## tetragonal Ba5Zn2Th2O11 (space group I4/mmm, no. 139)
DFT-r2SCAN results
enthalpy of formation: -3.0 eV per atom